Calculated properties

1. clean (2 × 1) Si(001) surface, band of the wag of SiH2 bonded to two Si (mixed with the twist of SiH2 bonded to two Si; one mode per cell) at the reacting site after the step Si2H6(g) → Si2H5* + H* (at the two atoms of one dimer (bare Si and bare Si)), computational cell 2.4 nm² in area: rev-vdW-DF2 (remark: the product may have lower forms) harm. freq. 625 cm-1
2. α-Al2O3 (R-3c, #167), carbon replacing aluminum, charge +3, C1 but nearly C3 symmetry, local vibrational mode: the 3rd highest of 3, mostly of atoms other than the defect's C: RPBE at r2SCAN's lattice (remark: its lab check passed, but had no case like this) harm. freq. 1028 cm-1
3. β-Si3N4(0001) with 6.0 NH2/nm² and 6.0 NH/nm², band of the antisymmetric N-H stretch of weakly hydrogen-bonded NH2 bonded to Si (4 modes per cell) at the reacting site before the step N-MoF5* + NH3 → N-MoF4(NH2)* + HF (earlier: MoF6 binds at N-H and loses F as HF; one surface proton had also moved), computational cell 1.5 nm² in area: DFT-PBEsol (remark: such values missed their lab check in r2SCAN+rVV10) intensity-weighted average harmonic wavenumber 3514 cm-1
4. OH-terminated α-cristobalite SiO2(101) with 4.9 single Si-OH groups per nm², gain peak (mostly the O-H stretch of weakly hydrogen-bonded OH bonded to Si) in the infrared difference spectrum (after less before, reacting groups only, field normal to the surface, 20 cm-1 line width) of the step O-HfCl3* + H2S → O-HfCl2(SH)* + HCl (earlier: HfCl4 binds at O-H and loses Cl as HCl), computational cell 1.6 nm² in area: r2SCAN+rVV10 (remark: such values missed their lab check in r2SCAN+rVV10; the product may have lower forms) harm. freq. 3396 cm-1